First-principles data

amorphous InGaZnO₄ (a-InGaZnO₄), O atom (bonded to 2 In, 1 Ga and 1 Zn; 3.64 Å from the defect) at interstitial H (charge -1; as a hydroxyl; nearest metals Zn at 2.5 Å, Zn at 2.6 Å, In at 2.6 Å, In at 2.8 Å and Ga at 2.9 Å)
functional: HSE06 on r2SCAN geometries
remark: such values missed their lab check; a learned potential made the glass; metals trap two of the electrons, and in HSE06 such forms are almost never as stable as charge +1; includes a lasting rearrangement of the glass
quadrupole coupling C_Q of ¹⁷O: -3.40 MHz